First-principles data

one Br atom filling a single Si vacancy 0.7 Å beneath the Si/Ti-terminated (210) facet of TiSi, axes b < c < a, Br relaxes off the site by rev-vdW-DF2 => h_Br above the clean-surface top atomic plane 0.91 angstrom, Br off-centering distance 1.68 angstrom, nearest Br–Ti separation 2.62 angstrom, nearest Br–Si separation 3.13 angstrom, atoms-in-molecules (AIM) charge of bromine -0.65 e, maximum atomic displacement d_max in the host 0.17 angstrom